{"compound": "teepleite (Na2H4BO4Cl)", "method": "evGW0@r²SCAN", "computed VBM–CBM gap [eV]": 8.41}
{"compound": "tetragonal MgSc3Ru2", "space_group": "P4/mmm", "method": "hybrid DFT (HSE06)", "computed VBM–CBM gap [eV]": 0.00}
{"compound": "monoclinic Pd7Cu5(100) surface", "space_group": "C2/m", "system": "3.6 Å film", "method": "hybrid DFT (HSE06)", "computed VBM–CBM gap [eV]": 0.00}
{"compound": "Zr2InAl", "space_group": "I-4m2", "system": "(100) surface, 6.2 Å film", "method": "HSE12s", "computed VBM–CBM gap [eV]": 0.00}
{"compound": "monoclinic La2AgSi2", "space_group": "C2/m", "method": "DFT (r2SCAN)", "computed VBM–CBM gap [eV]": 0.00}
{"compound": "orthorhombic MoMn2B4(100) surface", "space_group": "Immm", "system": "4.5 Å film", "method": "hybrid DFT (HSE06)", "computed VBM–CBM gap [eV]": 0.00}
{"compound": "orthorhombic CsClF2", "space_group": "Pnnm", "method": "SCAN+rVV10", "computed VBM–CBM gap [eV]": 4.46}
{"compound": "orthorhombic TiNiP", "space_group": "Pnma", "method": "hybrid DFT (HSE06)", "computed VBM–CBM gap [eV]": 0.00}